Computed values

With r2SCAN+rVV10 with HSE06 band edges, we obtain for HfS₂(0001) (P3̄m1) on a Sb₂Te₂Se(0001) (R3̄m) substrate a valence band offset E_v(film) − E_v(substrate) of -1.71 eV and a conduction band offset E_c(film) − E_c(substrate) of -0.0719 eV.

Calculations on P63mc BeO(0001)A on Fm-3m Li2O(111) with r2SCAN+rVV10 with HSE06 band edges yield a valence band offset E_v(film) − E_v(substrate) of -1.18 eV and a conduction band offset E_c(film) − E_c(substrate) of 1.74 eV.